First-principles data

Within G0W0 with spin-orbit coupling, rhombohedral BeZn₃S₄ in R3m, no. 160 is found to have a computed band gap of 4.22 eV.